{"compound": "magnesium monoxide (MgO)", "system": "[110] axis strained uniaxially by -0.75%", "experiment": "unstrained MgO (Fm-3m): static permittivity 10 (298 K)", "method": "DFT (PBE)", "static dielectric constant": 11}
{"compound": "ZrGeO4", "space_group": "I-4m2", "system": "+1.5% biaxial strain in the (110) plane", "method": "DFT-LDA", "static dielectric constant": 12}
{"compound": "4H-carborundum", "system": "strained +3.6% in shear between [11-20] and [1-100]", "experiment": "unstrained SiC (4H, P63mc): static permittivity 9.7 (300 K)", "method": "DFT (PBEsol)", "static dielectric constant": 11}
{"compound": "Ag3 I4 Na1", "space_group": "P-43m, #215", "method": "DFT (PBEsol)", "static dielectric constant": 6}
{"compound": "Hf1 Li8 O6", "space_group": "R-3, #148", "method": "DFT (PBEsol)", "static dielectric constant": 13}
{"compound": "rock-salt magnesium monosulfide", "space_group": "Fm-3m, #225", "experiment": "static permittivity 11 (rock salt)", "method": "DFT (PBE)", "static dielectric constant": 16}
{"compound": "aluminium antimonide (AlSb)", "experiment": "static permittivity 11.21 (cubic)", "method": "DFT (PBE)", "remark": "doubtful", "static dielectric constant": 13}
{"compound": "PbSiC2", "space_group": "P3m1", "method": "r2SCAN meta-GGA", "remark": "doubtful", "static dielectric constant": 14}